First-principles data

monoclinic CaNiF5 (C2/c, #15), element: Ni; PBEsol+U+V; average U value from linear response theory: 7.93 eV; linear-response inter-site V averaged over the ligands: 1.51 eV; fraction of d character at the top of the valence band in PBEsol+U+V: 6 %
rhombohedral CsMnCl4 (R-3, #148), element: Mn; PBEsol+U+V; average U value from linear response theory: 6.10 eV; linear-response inter-site V averaged over the ligands: 0.33 eV; fraction of d character at the top of the valence band in PBEsol+U+V: 0.0 %
rhombohedral Ba2NiTaO6 (R-3m, #166), element: Ni; PBEsol+U+V; average U value from linear response theory: 8.97 eV; linear-response inter-site V averaged over the ligands: 1.16 eV; fraction of d character at the top of the valence band in PBEsol+U+V: 2 %
tetragonal Rb2NaNiF6 (I4/mmm, #139), element: Ni; PBEsol+U+V; average U value from linear response theory: 7.65 eV; linear-response inter-site V averaged over the ligands: 1.58 eV; fraction of d character at the top of the valence band in PBEsol+U+V: 19 %
beta-MnS, element: Mn; PBEsol+U+V; average U value from linear response theory: 6.08 eV; linear-response inter-site V averaged over the ligands: 0.39 eV; fraction of d character at the top of the valence band in PBEsol+U+V: 19 %
tetragonal BeMnSiO4 (I-4, #82), element: Mn; PBEsol+U+V; average U value from linear response theory: 6.33 eV; linear-response inter-site V averaged over the ligands: 0.99 eV; fraction of d character at the top of the valence band in PBEsol+U+V: 24 %
tetragonal TlHg2AuO4 (I4/m, #87), element: Au; PBEsol+U+V; average U value from linear response theory: 6.00 eV; linear-response inter-site V averaged over the ligands: 0.79 eV; fraction of d character at the top of the valence band in PBEsol+U+V: 7 %
hexagonal CsVCl3 (P63/mmc, #194), element: V; PBEsol+U+V; average U value from linear response theory: 5.17 eV; linear-response inter-site V averaged over the ligands: 0.20 eV; fraction of d character at the top of the valence band in PBEsol+U+V: 65 %
cobalt blue (CoAl2O4), element: Co; PBEsol+U+V; average U value from linear response theory: 7.56 eV; linear-response inter-site V averaged over the ligands: 1.21 eV; fraction of d character at the top of the valence band in PBEsol+U+V: 14 %
tetragonal AgMn2FeSe4 (I-42m, #121), element: Fe; PBEsol+U+V; average U value from linear response theory: 5.53 eV; linear-response inter-site V averaged over the ligands: 0.42 eV; fraction of d character at the top of the valence band in PBEsol+U+V: 24 %
Cs2Mn5O9 (P-3m1), element: Mn; PBEsol+U+V; average U value from linear response theory: 7.83 eV; linear-response inter-site V averaged over the ligands: 1.32 eV; fraction of d character at the top of the valence band in PBEsol+U+V: 17 %
monoclinic Na2CrF4 (P21/c, #14), element: Cr; PBEsol+U+V; average U value from linear response theory: 6.15 eV; linear-response inter-site V averaged over the ligands: 1.49 eV; fraction of d character at the top of the valence band in PBEsol+U+V: 70 %
NiFeO(AsO4) (C2/c), element: Ni; PBEsol+U+V; average U value from linear response theory: 8.08 eV; linear-response inter-site V averaged over the ligands: 1.06 eV; fraction of d character at the top of the valence band in PBEsol+U+V: 13 %
monoclinic Mg5CoO6 (C2/m, #12), element: Co; PBEsol+U+V; average U value from linear response theory: 6.80 eV; linear-response inter-site V averaged over the ligands: 0.73 eV; fraction of d character at the top of the valence band in PBEsol+U+V: 15 %
orthorhombic Cs2CrI4 (Cmce, #64), element: Cr; PBEsol+U+V; average U value from linear response theory: 5.92 eV; linear-response inter-site V averaged over the ligands: 0.13 eV; fraction of d character at the top of the valence band in PBEsol+U+V: 5 %
Sr2FeTiO6 (R-3m), element: Fe; PBEsol+U+V; average U value from linear response theory: 7.50 eV; linear-response inter-site V averaged over the ligands: 1.67 eV; fraction of d character at the top of the valence band in PBEsol+U+V: 0.0 %
tetragonal Co2VO4 (I41/amd, #141), element: V; PBEsol+U+V; average U value from linear response theory: 6.23 eV; linear-response inter-site V averaged over the ligands: 1.53 eV; fraction of d character at the top of the valence band in PBEsol+U+V: 37 %
Ag2Mn3O8 (C2), element: Mn; PBEsol+U+V; average U value from linear response theory: 7.67 eV; linear-response inter-site V averaged over the ligands: 1.21 eV; fraction of d character at the top of the valence band in PBEsol+U+V: 10 %
tetragonal CsV2HS2 (P4/mmm, #123), element: V; PBEsol+U+V; average U value from linear response theory: 5.54 eV; linear-response inter-site V averaged over the ligands: 0.28 eV; fraction of d character at the top of the valence band in PBEsol+U+V: 32 %
monoclinic FeVF6 (P21/c, #14), element: Fe; PBEsol+U+V; average U value from linear response theory: 5.83 eV; linear-response inter-site V averaged over the ligands: 1.29 eV; fraction of d character at the top of the valence band in PBEsol+U+V: 62 %
orthorhombic VO (Pmmn, #59), element: V; PBEsol+U+V; average U value from linear response theory: 5.88 eV; linear-response inter-site V averaged over the ligands: 0.70 eV; fraction of d character at the top of the valence band in PBEsol+U+V: 76 %
monoclinic CsNiO2 (C2/c, #15), element: Ni; PBEsol+U+V; average U value from linear response theory: 8.94 eV; linear-response inter-site V averaged over the ligands: 1.22 eV; fraction of d character at the top of the valence band in PBEsol+U+V: 5 %
monoclinic Pb2FeWO6 (P21/c, #14), element: Fe; PBEsol+U+V; average U value from linear response theory: 7.85 eV; linear-response inter-site V averaged over the ligands: 1.04 eV; fraction of d character at the top of the valence band in PBEsol+U+V: 22 %
tetragonal Rb2MnPdCl6 (P4/mmm, #123), element: Pd; PBEsol+U+V; average U value from linear response theory: 5.87 eV; linear-response inter-site V averaged over the ligands: 0.76 eV; fraction of d character at the top of the valence band in PBEsol+U+V: 16 %
MgFe2F6 (C2/m), element: Fe; PBEsol+U+V; average U value from linear response theory: 6.50 eV; linear-response inter-site V averaged over the ligands: 1.14 eV; fraction of d character at the top of the valence band in PBEsol+U+V: 89 %
monoclinic Mn3Sb2S6 (C2, #5), element: Mn; PBEsol+U+V; average U value from linear response theory: 6.28 eV; linear-response inter-site V averaged over the ligands: 0.51 eV; fraction of d character at the top of the valence band in PBEsol+U+V: 3 %
rhombohedral CrRuCl6 (R3, #146), element: Ru; PBEsol+U+V; average U value from linear response theory: 4.98 eV; linear-response inter-site V averaged over the ligands: 0.53 eV; fraction of d character at the top of the valence band in PBEsol+U+V: 31 %
Tl4Cu2Fe4O9 (C2), element: Fe; PBEsol+U+V; average U value from linear response theory: 6.44 eV; linear-response inter-site V averaged over the ligands: 1.41 eV; fraction of d character at the top of the valence band in PBEsol+U+V: 64 %
ilmenite-type MnVO3 (P-1, #2), element: V; PBEsol+U+V; average U value from linear response theory: 6.41 eV; linear-response inter-site V averaged over the ligands: 1.14 eV; fraction of d character at the top of the valence band in PBEsol+U+V: 30 %
Ca2Ni3F12 (R-3), element: Ni; PBEsol+U+V; average U value from linear response theory: 7.36 eV; linear-response inter-site V averaged over the ligands: 1.11 eV; fraction of d character at the top of the valence band in PBEsol+U+V: 24 %
tetragonal MnMoBr4 (P-42c, #112), element: Mo; PBEsol+U+V; average U value from linear response theory: 3.75 eV; linear-response inter-site V averaged over the ligands: 0.06 eV; fraction of d character at the top of the valence band in PBEsol+U+V: 26 %
orthorhombic MnFe2O3(OH)3 (Pmn21, #31), element: Mn; PBEsol+U+V; average U value from linear response theory: 7.16 eV; linear-response inter-site V averaged over the ligands: 1.02 eV; fraction of d character at the top of the valence band in PBEsol+U+V: 25 %